the aqueous cleavage of the Si-Ge bond of Si(GeH3)(OH)2-GeH3 (a cluster model of SiGe) by OH⁻ with N(CH3)4⁺, 3 further explicit waters, etchant at 1 mol/L, its parts already together, associative path by ωB97M-V/SMD//B3LYP-D4 (remark: this method missed its lab check) -> electronic energy ΔE of the prereaction complex referenced to the free reactants -89.1 kJ/mol, electronic energy of TS1 (Si–O bond formation) relative to the isolated reactants -47.4 kJ/mol, relative electronic energy of the first intermediate (adduct, separated reactants = 0) -85.2 kJ/mol, electronic energy change from the isolated reactants to transition state 2 (Si-Ge bond dissociation) -79.6 kJ/mol, electronic energy of IM2 (bond cleaved, new group attached to the centre) with respect to the isolated reactants -119.8 kJ/mol, electronic energy ΔE of the third TS (transfer of H) measured from the isolated reactants -91.5 kJ/mol
RuCl₂(CO)₃ on the Ru/Si-terminated CsCl-type RuSi(110) surface by optB88-vdW//rev-vdW-DF2 (remark: the same calculation in rev-vdW-DF2 missed its lab check on binding energies) -> ΔG_ads (harmonic approximation, 200 °C, 10 Pa) -1.67 eV, ΔG_ads (harmonic approximation, 300 °C, 10 Pa) -1.37 eV, ΔG_ads (harmonic approximation, 400 °C, 10 Pa) -1.09 eV
ordered In₀.₇₅Al₀.₂₅As in P4̄3m, interstitial Mo atom (Moᵢ), ordered phase of the alloy by DD-RSH-CAM (remark: a lower state may be missing; a charge may not be stable; this method missed its lab check on levels) -> zero-phonon line for electron capture in charge state +3 0.91 eV, structural relaxation energy after a defect of charge +3 captures an electron 0.15 eV, ⟨ħω⟩ (e⁻ capture, initial q = +3) 27 meV, Huang–Rhys factor (lower bound) for electron capture in the +3 charge state 5.8, classical electron capture barrier for charge state +3 0.93 eV, peak photon energy emitted if electron capture by the +3 charge state is radiative 0.76 eV
amorphous InGaZnO4 of low density (5.24 g/cm³), Zn atom (bonded to 4 O at 1.94 to 2.18 Å), defect-free, quenched sample 8 by LAK on r²SCAN geometries (remark: such values missed their lab check; a learned potential made the glass) -> ⁶⁷Zn quadrupolar coupling constant C_Q 34.2 MHz
aqueous cleavage of the Si-H bond of Si(SiH3)3-H (a cluster model of silicon) by HF with H3O⁺, direct reaction with 1 M pre-associated etchant without forming an adduct, 3 extra explicit solvent waters by ωB97M-V/C-PCM//B3LYP-D4 (remark: this method missed its lab check) -> Gibbs free energy of activation ΔG‡ at 25 °C for the greatest climb from the reactants or any previously reached minimum 129.3 kJ/mol, log₁₀(k_TST/s⁻¹) per bond (25 °C, [preassociated etchant] = 1 M) -9.9
Nb4NiSi in P4/mcc, r2SCAN structure by LAK -> vF (Fermi-surface average) 2.41 ×10⁵ m/s
SiBrI₃* → SiI₃* + Br* on the Si-terminated tetragonal WSi₂(112) surface by rev-vdW-DF2 (remark: this method missed its lab check; an adsorbate has partly split; the barrier may be far too high, as the path may not begin at the reactant's lowest pose; the saddle is mainly another motion than the bond's breaking; further bonds break past the saddle) -> activation barrier relative to the adsorbed reactant 0.92 eV
amorphous HfO2 with 6.7 OH per nm², reaction OH* + toluidine → C7H8N* + H2O (toluidine = p-toluidine), 1.19 nm² cell by optB88-vdW//r²SCAN+rVV10 (remark: not checked against measurements; one patch of a glass that a learned potential made) -> reaction energy to the adsorbed products, relative to the separated reactants -0.45 eV, ΔE_rxn (separated reactants → separated products) 0.47 eV, energy of the separated products relative to the separated reactants, with surface annealing 0.21 eV, product desorption energy 0.92 eV
substitutional nitrogen impurity (N_O) in an amorphous oxide of Ga and Zn in the atomic ratio 1:5, on a fourfold-coordinated O site with Zn neighbors at 1.90, 1.95, 1.99 and 2.06 Å in the defect-free host by DFT-r2SCAN (remark: a learned potential made the glass; not checked against measurements, and a related check on crystals missed; a single hole may be bound too weakly; one site in one model; the holes would rather be in the valence band) -> (0/+1) defect level below the bottom of the conduction band 1.37 eV, (0/+1) defect level above the top of the valence band -0.07 eV
α-Al₂O₃, Hf–H defect pair (Hf(Al)–Hᵢ), charge 0, C3 symmetry, local vibrational mode: the 2nd highest of 2, 2-fold degenerate by RPBE at r²SCAN's lattice -> harmonic vibrational frequency 1193 cm⁻¹
substitutional nitrogen impurity (N_O) in an amorphous oxide of Ga and Zn in the atomic ratio 1:1, O site originally coordinated by two Ga (1.83, 1.88 Å) and one Zn (1.99 Å), Fermi level at the CBM, referenced to ½N₂ and ½O₂ by DD-PBE0 (remark: a learned potential made the glass; not checked against measurements, and a related check on crystals missed; one site in one model) -> formation energy of the defect in the +1 charge state 6.36 eV, formation energy of the defect in the -1 charge state 2.69 eV
Mo(110), with half a layer of O in threefold hollows (2×1), band of the antisymmetric Mo-O stretch of O bonded to three Mo (the higher in wavenumber of 2 such; 8 modes per cell), 1.1 nm² supercell by rev-vdW-DF2 (remark: such values missed their lab check in r2SCAN+rVV10) -> intensity-weighted centroid of the harmonic frequencies 437 cm⁻¹
substitutional Y on the Zr site with a paired O vacancy at the 180° domain boundary on the (010) plane in polar Pca2₁ ZrO₂, sign change of the tetragonal order parameter at a locally Pbca wall, polar sheets in register, charge +1 defect at (x, y, z) = (0, 0, 0) and (0.25, -0.25, 0.25) of the nonpolar parent cell, 3-fold O site, one such defect every 54 Å² of wall, O crosses the metal plane during wall migration by r²SCAN on r²SCAN+rVV10 geometries (remark: not checked against measurements; the defect's form is only metastable; uncorrected for its images' field, which can attract the wall) -> Ea for the wall step through the defect, easier direction 0.879 eV, Eb (wall step through the defect, harder direction) 0.955 eV, highest overall energy barrier for domain-wall motion past the defect in the easier direction 0.931 eV, overall energy barrier for the domain wall to pass the defect, harder direction 0.955 eV
model native oxide of W: a-WO₃, 4.1 OH nm⁻², bis(dimethylamino)dimethylsilane adsorbed, 1.46 nm² surface unit cell by optB88-vdW//r²SCAN+rVV10 (remark: not checked against measurements; one patch of a glass that a learned potential made) -> adsorption energy for molecular (undissociated) adsorption, negative if favorable -1.40 eV
single Ca adatom on a free-standing h-BN monolayer containing a single N vacancy by RPBE on r²SCAN+rVV10 geometries (remark: the same calculation in r2SCAN+rVV10 missed its lab check) -> E_bind at the most favourable binding site, free-atom reference, positive when bound 0.98 eV, energy of the transition state for crossing the sheet, with the free atom as zero 2.60 eV, energy of the most strongly bound site measured from the adatom state on the pristine sheet -1.08 eV, transition-state energy for passing through the sheet, relative to an adatom on the pristine sheet 2.50 eV
dissociative ionization of gaseous TaCl₃ into TaCl₂ + Cl⁺ + 2 e⁻ by electron impact by B2GP-PLYP-D3(BJ)//ωB97X-D3(BJ) (remark: not checked against measurements; a ground state's spin is unsure) -> thermodynamic threshold energy at 0 K 17.76 eV
YPdZn in Pnma, r2SCAN-optimized geometry with lattice parameters b < a < c by DFT-r2SCAN -> Sharvin conductance per unit area through the (111) plane 0.556 ×10¹⁵ S/m²
Ir in Fm3̄m, pure shear stress on the (110) plane in the [11̄0] direction by DFT-r2SCAN -> min. phonon freq. (7% shear strain, small-supercell q-points, excl. Γ acoustic modes, imaginary if < 0) 2.47 THz, min. phonon freq. (10.5% shear strain, small-supercell q-points, excl. Γ acoustic modes, imaginary if < 0) 1.87 THz
near-surface diffusion of atomic N into the W(110) slab, N at 1.8 at./nm², from its strongest binding site on the surface to its strongest within 2.15 Å below it by BEEF-vdW on rescaled rev-vdW-DF2 geometries -> ZPE-uncorrected overall barrier 2.81 eV
gas-phase reaction SiH3(NsBu2) + H2O → SiH3(OH) + HNsBu2 by PBE0-D3(BJ) (remark: not checked against measurements; the barrier from the reactants' complex may be much higher) -> Δ‡H (one step, 298 K, from separated reactants) 61.7 kJ/mol, S(TS) − ΣS(separated reactants) at 298 K and 1 bar, one step -175 J/(mol K)
zb-Ga₀.₇₅Sc₀.₂₅N:B with B on 2.08% of cation sites, fully relaxed Ga₃₅Sc₁₂BN₄₈ supercell, one special quasi-random structure by r²SCAN+rVV10 -> effective coordination number of N 3.8, average bond distance of N to its bonded neighbors 1.961 Å
CsCl-type NiAl, substitutional Be on the Ni site (Be(Ni)) by RPBE (remark: not checked against measurements) -> diagonal component of the isotropic elastic dipole tensor, P11 = P22 = P33 (positive for lattice expansion) -0.5 eV
reaction of H₃O⁺(aq) with the InAs model cluster In(OH)₂(H₂O)-AsH₂ that hydrolyzes the In–As bond, hydrolytic pathway, 1 M etchant, 3 added explicit waters by ωB97M-V/SMD//B3LYP-D4 (remark: this method missed its lab check; the metal has fewer neighbors than in many solids, so may react far more easily than its film; the metal may hold too few waters; ωB97M-V's barriers on metals are below measured ones) -> gas-phase ΔEel part of the activation Gibbs energy at 25 °C 176.9 kJ/mol, ΔΔG‡_solv (continuum model, 25 °C) -53.2 kJ/mol, ΔZPVE term in ΔG‡ (25 °C) -18.9 kJ/mol, thermal enthalpy contribution to the Gibbs free energy of activation at 25 °C -1.9 kJ/mol, −TΔS‡ at 25 °C 2.8 kJ/mol
a-Si₃N₄ with 4.3 NH₂/nm² and 4.3 NH/nm², reaction [C2H3O2]* + Hf(OtBu)4 → OtBu* + [C2H3O2]Hf(OtBu)3 (Hf(OtBu)4 = tetrakis(tert-butoxo)hafnium) at a full inhibitor layer of acetic acid (bound by AcOH + NH2* → C2H3O2* + NH3; 4.3 per nm²), 1.16 nm² surface unit cell by optB88-vdW//r²SCAN+rVV10 (remark: not checked against measurements; a higher saddle may lie on the way; from a constrained structure, not a true saddle; its edge-sharing tetrahedra may be unusually reactive; one patch of a glass that a learned potential made; the slab has a lower form) -> transition-state energy relative to the separated reactants 1.44 eV